DFT results

1. α-cristobalite SiO$_{2}$ (101) with silanol number α$_{OH}$ = 4.9 nm⁻² (single silanols), O atom (in CH2O; bonded to C, and to Si of the surface) of reacted HCHO (turned into CH3O2 (with OH from the slab, on Si)), adsorbate coverage of 0.61 per nm²: PBEsol ΔSCF on r²SCAN+rVV10 geometries (remark: its lab check passed, but had no case like this; other products may be lower) core-level O 1s binding energy (from the vacuum level of the adsorbate-free surface, calibrated to one measured line) 538.13 eV, core-level O 1s binding-energy shift (relative to the substrate's own line) 0.19 eV